DFT results

PBEsol on r²SCAN geometries predicts that Te replacing Ir at the coherent twin interface with (111) twin plane in iridium [Fm-3m] (remark: not checked against measurements) has a segregation energy (on the site nearest the fault plane, negative if bound) of -0.114 eV and a segregation energy (on the lowest site near the fault, negative if bound) of -0.113 eV. r²SCAN-D4//ωB97X-D3(BJ) gives the gas-phase ion-pair formation e⁻ + 1,4-C6H4F2 → C6H4F⁺ (SMILES Fc1cc[c]cc1) + F⁻ + e⁻ (parent molecule: 1,4-difluorobenzene) (remark: not checked against measurements) a thermochemical threshold energy at 0 K of 10.61 eV. scalar-relativistic r²SCAN gives a two-atom system of uncharged Ca and Cd in free space (lowest electronic state found) an energy of the next electron configuration found above the lowest (2.8 Å apart) of 0.27 eV, an energy of the next electron configuration found above the lowest (3 Å apart) of 0.48 eV and an energy of the next electron configuration found above the lowest (3.25 Å apart) of 0.70 eV. DFT (r2SCAN) gives an O atom (neighbours Ga at 1.85 Å (which has 4 O), Zn at 1.90 Å (4 O), Zn at 2.00 Å (4 O); 2.37 Å from the defect) at interstitial H (charge 0; as H on metal; nearest metals Zn at 1.9 Å, In at 2.0 Å, Ga at 2.6 Å, In at 2.9 Å and Zn at 3.0 Å) in amorphous In-Ga-Zn-O (In:Ga:Zn = 3:1:2) (remark: a learned potential made the glass; the structure isn't a minimum in HSE06; this form is never the stable one in HSE06) a net s spin on the atom (in its PAW sphere) of 0.003 electrons and a net p spin on the atom (in its PAW sphere) of 0.098 electrons. r²SCAN-D4//ωB97X-D3(BJ) predicts that the gas-phase dissociative electron attachment e⁻ + BCl2(OSiH3) → BCl(OSiH3) + Cl⁻ (remark: not checked against measurements) has a thermochemical threshold energy at 0 K of 1.43 eV. ωB97X-D3(BJ) gives the transition structure for the gas-phase conversion of HfI₄ and Si(OH)(OSiH₃)₃ into Hf(OH)I₃ and SiI(OSiH₃)₃ (singlet path; second reactant: a molecular model of a lone silanol; surface modeled: silica) (remark: another of the model's groups binds in the highest saddle, which may lie too low) a magnitude of the imaginary frequency of 87 cm-1, a Hf-O distance (additional bond between the two reactants) of 2.25 Å, a Hf-O Mayer bond order (additional bond between the two reactants) of 0.36 and a total Hirshfeld charge on the first reactant's atoms of -0.07 e. r²SCAN+rVV10 on rescaled PBEsol geometries gives brittle cleavage along a (0001) sheet of Sc solutes occupying Co lattice sites in cobalt [P6₃/mmc] (4.78 Sc per nm² or 1 per 4 primitive cells of the plane, neutral cell, cut between atomic planes 1.98 Å apart) (remark: not checked against measurements) a relaxed work of separation (both faces together) of 4.00 J/m². LAK on r²SCAN geometries predicts that an O atom (neighbours Zn at 1.92 Å (which has 4 O), In at 2.09 Å (4 O), In at 2.45 Å (6 O), In at 2.48 Å (5 O); 2.73 Å from the defect) at an O vacancy (charge +2; the missing O was bonded to 2 In and 1 Zn; nearest metals In at 2.2 Å, Zn at 2.3 Å, In at 2.4 Å, Ga at 3.2 Å and In at 3.5 Å) in amorphous InGaZnO4 of low density (4.75 g/cm³) (remark: such values missed their lab check; a learned potential made the glass; includes a lasting rearrangement of the glass) has a quadrupole coupling C_Q of ¹⁷O of 5.80 MHz and a field-gradient asymmetry η of 0.71. ωB97M-V/SMD//B3LYP-D4 with no outer waters predicts that Ga(C₃H₄N₂)(H₂O)₅³⁺ (aq) (octahedral, singlet, ligand bound by 1 ring N, protonated at ring N; ligand, in any protonation state: imidazole) has an intrinsic atomic orbital charge on Ga of 1.38 e, an intrinsic atomic orbital charge on the imidazole ligand of 0.37 e, a mean intrinsic atomic orbital charge per water ligand of 0.25 e and an intrinsic atomic orbital charge on the most positive H of 0.456 e. r²SCAN + T-matrix and Boltzmann transport predicts that a substitutional Be impurity at the B site (BeB) in zinc-blende boron phosphide [F-43m] (charge -1, no free-carrier scattering) (remark: this method missed its lab check on dopants that give free carriers) has a threshold defect concentration (lowering the lattice thermal conductivity at 300 K by 10%) of 2.4e+19 cm⁻³ and a threshold defect concentration (lowering the lattice thermal conductivity at 300 K by 50%) of 3.9e+20 cm⁻³. DD-PBE0 predicts that H_i defect in amorphous In-Ga-Zn oxide, cation ratio In:Ga:Zn = 1:2:1 (171-atom sample no. 3, Fermi level at the conduction band minimum, against ½H2) (remark: a learned potential made the glass; the activation energy is too high, to judge by measurements) has a lowest formation energy plus long-range migration barrier (charge +1) of 1.07 eV. ωB97M-V//ωB97X-D3(BJ) gives the gas-phase dissociation SiCl3(OPh) → SiCl2(OPh) + Cl (remark: not checked against measurements) a bond dissociation energy at 0 K of 4.90 eV. r²SCAN+rVV10 with HSE06 band edges gives a substitutional Gd impurity at the Sn site (GdSn) in romarchite (tin monoxide) (in the growth that favours it most, with chemical potentials relative to the elements of -5.67 eV for Gd and 0 eV for Sn) (remark: an unsure finite-size correction; the guest's 4f shell is frozen; not checked against measurements) a formation energy with Fermi level at valence band top (charge +1) of 1.75 eV and a formation energy with Fermi level in mid gap of 1.89 eV. r²SCAN on r²SCAN+rVV10 geometries gives a free-standing (111) film of 5 cation layers cut from monoclinic (P21/c) Hf0.5Zr0.5O2 (Hf and Zr in alternate planes, with 1 HCl taken up on each face per 49 Å² cell) (remark: not checked against measurements; sensitive to the arrangement of H) a magnitude of the difference between its faces' vacuum levels of 0.03 eV. PBEsol ΔSCF on r²SCAN+rVV10 geometries gives a Ga atom (in C2H6Ga; bonded to 2 C, and to As of the surface) of reacted GaMe3 (split into C2H6Ga (on As) and CH3 (on Ga)) on bare GaAs(110) (coverage 0.74 per nm²) (remark: its lab check passed, but had no case like this; its calibration, in a metal, may not carry over; other products may be lower) a core-level Ga 2p3/2 binding energy (from the vacuum level of the adsorbate-free surface, calibrated to one measured line) of 1122.18 eV. RPBE//rev-vdW-DF2 gives SiI3 adsorbed on Si-terminated ZrSi2(021) (axes c < a < b) (remark: the same calculation in rev-vdW-DF2 missed its lab check; some starts fell apart, so it may be short-lived) a formation energy (against HI(g), SiH4(g) and H2(g)) of -2.02 eV. hybrid DFT (HSE06) predicts that K on Si's site in zinc-blende GeSi [F-43m] (remark: a charge may not be stable; a further charge may be stable) has a lowest stable charge of -1 e. r²SCAN+rVV10 gives the etch step (*N)2(*NH)Si(OH) + HF(g) + HF(g) → (*N)2(*NH)SiF + HF(g) + H2O(g) (HF replacing OH, with a second HF as the proton's relay) on β-Si3N4(0001) with 6.0 OH and 6.0 NH per nm² (1.50 nm² cell) (remark: one edge is a state of the slab's back; the surface is metastable, as it has a lower form) a highest occupied level of the slab (before the step, relative to vacuum) of -6.62 eV, a lowest unoccupied level of the slab (before the step, relative to vacuum) of -2.00 eV, a highest occupied level of the slab (after the step, with any gaseous product gone, relative to vacuum) of -6.57 eV and a lowest unoccupied level of the slab (after the step, with any gaseous product gone, relative to vacuum) of -1.95 eV. PBE0-D3(BJ)//ωB97X-D3(BJ) gives the gas-phase dissociative ionization e⁻ + SnMeI2 → SnMeI + I⁺ + 2 e⁻ (remark: not checked against measurements) a thermochemical threshold energy at 0 K of 11.92 eV. r²SCAN+rVV10 predicts that a T-phase (P42/nmc) HfO₂ (101) film with 6 layers of metal ions and vacuum on both sides (indexed on a 3.6 × 3.6 × 5.2 Å cell, bare, doped with 1 Be for Hf and 1 O vacancy per 45 Å² cell, dopants in the second cation layer) (remark: this method missed its lab check; the doped film is only metastable; the doped film is only metastable with the dopants in the middle) has a segregation energy from the film's middle (negative if favorable) of -1.524 eV per Be. PBE0-D3(BJ)//ωB97X-D3(BJ) predicts that gaseous Re(OH)3⁺ (quartet, cation of: trihydroxorhenium) (remark: a ground state's spin is unsure) has an electronic energy of the doublet relative to the quartet of 0.29 eV. ωB97M-V without VV10//ωB97X-D3(BJ) predicts that gaseous AsHPh (name: hydrido(phenyl)arsenic) (remark: not checked against measurements) has a mean static electronic polarizability of 15.7 Å³. DFT (LDA) predicts that an SnS-type monolayer of SnSe (at +2% strain along the armchair axis with the other axis held, relaxed from a polar start) (remark: not checked against measurements) has a valence band maximum relative to the vacuum above of -4.386 eV and a conduction band minimum relative to the vacuum above of -3.759 eV. transition-state theory on optB88-vdW//r²SCAN+rVV10 gives RuO4 adsorbed on a full inhibitor layer of butylamine (bound by BuNH2 → C4H10N* + ½ H2; 6.1 per nm²) on bare copper(111) (1.48 nm² cell) (remark: not checked against measurements; it binds more strongly between the inhibitors; the adsorbed precursor is ionized, so this holds only at about one per cell; with estimated vibrations) a Arrhenius activation energy of molecular desorption (250 °C) of 0.73 eV, a log10 of the rate constant of molecular desorption in s⁻¹ (150 °C) of 6.6, a log10 of the rate constant of molecular desorption in s⁻¹ (250 °C) of 8.3 and a log10 of the rate constant of molecular desorption in s⁻¹ (350 °C) of 9.4. r²SCAN+rVV10 on rescaled PBEsol geometries gives the triangular-microfaceted close-packed step (B step) between N-terminated (111) terraces of titanium nitride [Fm-3m] (unreconstructed, one layer high, from the vicinal (553) surface with terraces 11.2 Å wide, second lowest-energy edge termination in PBEsol at midway chemical potentials, whose least coordinated atom is N with 2 neighbours, with 0.33 more N atoms per period than the crystal and its terraces would have) (remark: run without spin, though a magnetic state lies lower; such dipoles came out smaller than the few measured ones) a step dipole moment per period (positive if it lowers the work function) of -0.152 D. ωB97M-V/SMD//B3LYP-D4 gives the aqueous cleavage of the Si-O bond of Si(OSiH3)(OH)F-OSiH3 (a cluster model of SiO2) by OH⁻ (3 further explicit waters, etchant at 1 mol/L, associative path) (remark: this method missed its lab check) a gas-phase electronic part of the Gibbs energy barrier at 25 °C of 29.7 kJ/mol, a continuum solvation part of the Gibbs energy barrier at 25 °C of 20.7 kJ/mol, a zero-point part of the Gibbs energy barrier at 25 °C of -1.1 kJ/mol, a thermal enthalpy part of the Gibbs energy barrier at 25 °C of -7.6 kJ/mol and an entropic (-TΔS) part of the Gibbs energy barrier at 25 °C of 17.6 kJ/mol. r²SCAN on r²SCAN+rVV10 geometries gives an F atom (bonded to Si, and to Al of the surface; F-Si 1.73 Å, F-surface Al 1.98 Å) of intact adsorbed SiF4 on amorphous Al2O3 with 7.2 F per nm² (coverage 0.90 per nm²) (remark: one small patch, and a learned potential made the glass; the surface is metastable, as it has a lower form; at best metastable, as a reacted form is lower; a bond of the surface opens) a Bader charge of F (ground state) of -0.86 e, a Bader charge of F (with the core hole, counting its charge) of -0.06 e and an adsorbate's gain of Bader electrons with the core hole (which overstates the charge transfer) of 0.15. DFT (r2SCAN) gives interstitial Pd (Pdᵢ) diffusion in low quartz (silica) (path: the lowest for long-range travel along one line, charge 0) (remark: a rival form or path lies close; not checked against measurements) a migration volume (positive if pressure raises the barrier) of 1.7 Å³, a slope of the migration barrier with tensile biaxial strain in the (001) plane of -4 meV/%, a slope of the migration barrier with tensile strain under uniaxial stress along [100] (minimum over orientations) of -24 meV/% and a slope of the migration barrier with tensile strain under uniaxial stress along [100] (maximum over orientations) of 10 meV/%. r²SCAN-D4//ωB97X-D3(BJ) gives the oxidative addition [Ir(Me-amd)(CO)] + NH₃ → [IrH(Me-amd)(NH₂)(CO)] in the gas phase (Me-amd: N,N'-dimethylacetamidinate) (remark: the same calculation in ωB97M-V missed its lab check on activation energies) an activation enthalpy at 298 K (from separated reactants, singlet path) of -69.7 kJ/mol. ωB97X-D3(BJ) predicts that gaseous Ta(O)H2 (name: dihydridooxotantalum) has a harmonic wavenumber (mode 1 of 6 in ascending order) of 481 cm-1, a harmonic wavenumber (mode 2 of 6 in ascending order) of 579 cm-1, a harmonic wavenumber (mode 3 of 6 in ascending order) of 711 cm-1, a harmonic wavenumber (mode 4 of 6 in ascending order) of 1055 cm-1, a harmonic wavenumber (mode 5 of 6 in ascending order) of 1840 cm-1 and a harmonic wavenumber (mode 6 of 6 in ascending order) of 1862 cm-1. PBE0-D3(BJ)//ωB97X-D3(BJ) predicts that the gas-phase dissociative ionization e⁻ + AlCl2(OH) → AlCl2⁺ + OH + 2 e⁻ (remark: not checked against measurements) has a thermochemical threshold energy at 0 K of 13.11 eV. DFT (PBEsol) predicts that Ir₃Si₅Y₂ [Ibam] (r2SCAN structure, axes c < a < b) has a ballistic conductance per area (across the (111) plane) of 0.279 ×10¹⁵ S/m².